1. V2MnRu in Fm-3m: r²SCAN magnetic moment on the vanadium atom -1.49 μ_B, magnetic moment on the manganese atom 2.89 μ_B, magnetic moment on the ruthenium atom 0.60 μ_B
2. LiCdCl3 in P21/m: HSE06 calculated energy band gap 5.2 eV
3. Ba2AuZn6Ga in C2/m: r²SCAN average Bader charge of Ba 1.22 e, average Bader charge of Au -1.18 e, average Bader charge of Zn -0.12 e, average Bader charge of Ga -0.51 e
4. ErLuAg2O4 in P-3m1: r²SCAN (remark: 4f levels left out) energy above hull (E_hull) 1 meV/atom, density 8.18 g cm⁻³
5. KLiF2 in P4/nmm: r²SCAN cell volume per atom 13 A^3/atom
6. YCoGa2 in Cmmm: r²SCAN free-carrier plasma frequency 1.99 eV, √⟨v_F²⟩ 2.41 ×10⁵ m/s, ρ_0λ product 32.8 ×10⁻¹⁶ Ω m², minimum plasma energy ħω_p 1.36 eV, largest intraband plasma frequency 2.67 eV, ρλ along the most favorable axis 19.9 ×10⁻¹⁶ Ω m²
7. YAl3Ge3 in R-3: r²SCAN real permittivity ε′ at 633 nm 14, optical dielectric constant (imaginary part, 633 nm) 14
8. BaRh2GaP in I4mm: r²SCAN calculated energy band gap 0.0 eV